Compound  Space group  Case  Functional  Result
SrCu4O3  Pmma, No. 51  -  DFT-r2SCAN  theoretical density 6.34 g/cm3; energy relative to the most stable decomposition products 27 meV per atom; cohesion energy 4.37 eV/atom; Fermi-level density of states 0.10 per eV per atom
silver gallium sulfide(11-26)  R-3m, No. 166  -  DFT-r2SCAN  IP 5.9 eV
BaMgTe2(111)  Pnma, No. 62  -  r2SCAN+rVV10  specific surface energy 0.6 J m-2
needle-like SrHfSe3  Pnma  -  r2SCAN+rVV10  compression modulus 66 GPa
La2YCuO5  P21/m  -  DFT-r2SCAN  heat of formation -3.2 eV/atom
KBaNbMoO6  I4122, No. 98  double counting: following, bands: r2scan, kelvin: 600  r2SCAN+DMFT at 600 K  magnetic-ion share of the DMFT DOS at the gap edge where that share is smaller (0 if gapless or if a wide band sets the gap) 0.00 %
NaSr3Nb6W3Te3O36  P-3m1, No. 164  -  DFT-r2SCAN  magnetic moment 0.0 μB per atom
Ga2ZrO3  P-3, No. 147  -  DFT-r2SCAN  heat of formation -2.1 eV/atom
Li4Pt9H27  P4/mmm, No. 123  -  DFT-r2SCAN  heat of formation -0.2 eV/atom
AgHg6InSi4O4F24  P1, No. 1  -  DFT-HSE06  theoretical electronic band gap E_g with SOC included 1.67 eV
Nb2N3  Pnma, No. 62  -  DFT-r2SCAN  modulus of elasticity in shear 145.6 GPa; Young modulus 380 GPa
Ge3Ir2Te3  R-3, No. 148  -  r2SCAN+rVV10  heat of formation -0.4 eV/atom
FeBe4Al  F-43m, No. 216  -  DFT-r2SCAN  mean atomic volume 9 Å^3/atom
FeAlRh2O6  Cm, No. 8  -  r2SCAN+U  modulus of elasticity in shear 66 GPa; Young modulus 176 GPa
VMoS4F  P-1, No. 2  -  r2SCAN+rVV10  theoretical density 4.04 g/cm3; energy relative to the most stable decomposition products 89 meV per atom; cohesion energy 4.72 eV/atom; Fermi-level density of states 0.27 per eV per atom
half-Heusler YAuSn  F-43m, No. 216  -  DFT-r2SCAN  magnetic moment 0.0 μB per atom
LaBN2  P-1  -  DFT-HSE06  theoretical smallest direct gap 3.43 eV
CoCrF7  P1  -  r2SCAN+U+rVV10  magnetic moment 0.0 μB per atom
AlGeBi  I4/mmm, No. 139  -  r2SCAN+rVV10  theoretical density 6.96 g/cm3; energy relative to the most stable decomposition products 219 meV per atom; cohesion energy 3.23 eV/atom; Fermi-level density of states 0.49 per eV per atom
YAgS2  R-3m, No. 166  -  GW (G0W0@r2SCAN)  theoretical band gap E_g 3.3 eV
Cu5InTe4  P1, No. 1  -  r2SCAN+rVV10  theoretical density 6.71 g/cm3; energy relative to the most stable decomposition products 67 meV per atom; cohesion energy 3.44 eV/atom
SrZnAl2S5  Pna21, No. 33  -  DFT-r2SCAN  heat of formation -1.4 eV/atom
BiRuO4  P2/c, No. 13  -  DFT-r2SCAN  heat of formation -1.2 eV/atom
Si3As2Se3  P-1, No. 2  -  r2SCAN+rVV10  theoretical density 3.89 g/cm3; cohesion energy 3.83 eV/atom